DFT results

r²SCAN+rVV10 predicts that HfO2 in the polar orthorhombic Pca2_1 structure with La replacing 12.5% and Si replacing 6.25% of the cations, charge-balanced by vacancies on 3.12% of the O sites (no applied stress, one SQS realization with cell contents Hf26La4Si2O62) has an effective coordination number of La of 6.8, a mean bond length of La of 2.413 Å, an effective coordination number of Hf of 6.3, a mean bond length of Hf of 2.118 Å, an effective coordination number of Si of 4.4 and a mean bond length of Si of 1.704 Å.
r²SCAN+rVV10 gives t-phase HfO2 (P42/nmc) doped with 3.12% La (cation-site basis) and 1.56% H (anion-site basis) (no applied stress, one SQS realization with cell contents Hf31LaO63H) (remark: the tetragonal cell is distorted, and is tetragonal only on average) an effective coordination number of La of 7.8, a mean bond length of La of 2.408 Å, an effective coordination number of Hf of 6.5, a mean bond length of Hf of 2.129 Å, an effective coordination number of O of 3.2 and a mean bond length of O of 2.136 Å.
r²SCAN+rVV10 gives antipolar orthorhombic (Pbca) HfO2 doped with 6.25 cat.% La, charge-compensated by oxygen vacancies on 1.56% of the O sites (in-plane lattice fixed to the polar phase's (111) plane at -1% biaxial strain, most stable orientation of this phase, one Hf30La2O63 special quasirandom structure) an effective coordination number of La of 6.5, a mean bond length of La of 2.373 Å, an effective coordination number of Hf of 6.7, a mean bond length of Hf of 2.126 Å, an effective coordination number of O of 3.4 and a mean bond length of O of 2.130 Å.
r²SCAN+rVV10 predicts that lanthanum and phosphorus co-doped tetragonal-phase HfO2 (P42/nmc), at 6.25% and 6.25% of cation sites, respectively (no applied stress, one SQS realization with cell contents Hf28La2P2O64) (remark: the tetragonal cell is distorted, and is tetragonal only on average) has an effective coordination number of La of 7.7, a mean bond length of La of 2.423 Å, an effective coordination number of Hf of 6.3, a mean bond length of Hf of 2.123 Å, an effective coordination number of P of 4.0 and a mean bond length of P of 1.558 Å.
r²SCAN+rVV10 gives monoclinic Hf0.5Zr0.5O2 (P21/c) alloyed with La and V at 9.38% and 9.38% of the metal sites, respectively (no applied stress, one SQS realization with cell contents Hf13Zr13La3V3O64) an effective coordination number of La of 6.4, a mean bond length of La of 2.353 Å, an effective coordination number of Hf of 6.3, a mean bond length of Hf of 2.115 Å, an effective coordination number of Zr of 6.5 and a mean bond length of Zr of 2.138 Å.
r²SCAN+rVV10 predicts that monoclinic (P21/c) ZrO2 with La on 6.25% of the cation sites, Sc on 6.25% of the cation sites and compensating vacancies on 3.12% of the O sites (stress-free, one quasi-random Zr28La2Sc2O62 cell) has an effective coordination number of La of 7.0, a mean bond length of La of 2.412 Å, an effective coordination number of Zr of 6.5, a mean bond length of Zr of 2.138 Å, an effective coordination number of Sc of 5.7 and a mean bond length of Sc of 2.114 Å.